At the PBEsol on HSE06 geometries level, the O–Pt complex (O_{i}–Pt_{Si}) in elemental silicon (Si) (charge +1, spin 1/2, about Cs symmetry, nucleus: Si with 3 Si at 2.36 to 2.39 Å and 1 Pt at 2.37 Å, 2.37 Å from the atom with the most spin, mean of 2 alike) (remark: probably depends on the cell's size; the isotropic part lacks core polarization) shows an isotropic hyperfine constant a(²⁹Si) of -9.84 MHz and an anisotropic part b of the silicon-29 hyperfine interaction (where A∥ = a + 2b) of -6.17 MHz.